formula; case; functional; remark; result
H2 adsorbed on Ru(0001) precovered with 1.3 dmpd per nm²; 1.59 nm² cell, dmpd: 2,4-dimethylpentadienyl; optB88-vdW//rev-vdW-DF2; the same calculation in rev-vdW-DF2 missed its lab check on clean surfaces; adsorption energy E_ads (negative = bound) -0.47 eV
(3-dimethylaminopropyl)dimethylindium adsorbed on α-cristobalite SiO2(101) with 4.9 single silanols per nm²; coverage 0.61 per nm², intact; rev-vdW-DF2//r²SCAN+rVV10; the same calculation in r2SCAN+rVV10 missed its lab check; adsorption energy (negative if bound) -0.70 eV